Computed values

Ni<sub>2</sub>B in I4/mcm, no. 140, S interstitial (S<sub>i</sub>)
functional: r²SCAN
single-atom sulfur binding energy in the host: -4.61 eV
excess volume of the cell with one added S atom over the pristine cell: 19.1 Å^3
net spin moment change of the simulation cell after inserting one sulfur atom: 0.00 μB

ErNi2Al3 in No. 191, S interstitial (S_i)
functional: r²SCAN
remark: 4f moments left out
single-atom sulfur binding energy in the host: 0.76 eV
excess volume of the cell with one added S atom over the pristine cell: 13.8 Å^3
net spin moment change of the simulation cell after inserting one sulfur atom: 0.00 μB

NiGe<sub>2</sub> in Cmce, no. 64, S interstitial (S<sub>i</sub>)
functional: r²SCAN
single-atom sulfur binding energy in the host: -2.35 eV
excess volume of the cell with one added S atom over the pristine cell: 25.3 Å^3
net spin moment change of the simulation cell after inserting one sulfur atom: 0.00 μB

Pt<sub>5</sub>Ge in C2/m, no. 12, S interstitial (S<sub>i</sub>)
functional: r²SCAN
single-atom sulfur binding energy in the host: -1.66 eV
excess volume of the cell with one added S atom over the pristine cell: 23.1 Å^3
net spin moment change of the simulation cell after inserting one sulfur atom: 0.00 μB

Mn<sub>5</sub>GeSi<sub>2</sub> in Amm2, no. 38, S interstitial (S<sub>i</sub>)
functional: r²SCAN
single-atom sulfur binding energy in the host: 0.19 eV
excess volume of the cell with one added S atom over the pristine cell: 13.0 Å^3
net spin moment change of the simulation cell after inserting one sulfur atom: 0.07 μB

NiZnSb in F-43m, no. 216, S interstitial (S<sub>i</sub>)
functional: r²SCAN
remark: with the framework broken
single-atom sulfur binding energy in the host: -2.00 eV

Pt<sub>13</sub>B<sub>2</sub> in P-1, no. 2, S interstitial (S<sub>i</sub>)
functional: r²SCAN
remark: with the framework broken
single-atom sulfur binding energy in the host: -0.92 eV

VTe<sub>4</sub> in P4/mcc, no. 124, S interstitial (S<sub>i</sub>)
functional: r2SCAN+rVV10
single-atom sulfur binding energy in the host: -1.42 eV
excess volume of the cell with one added S atom over the pristine cell: 13.8 Å^3
net spin moment change of the simulation cell after inserting one sulfur atom: 2.54 μB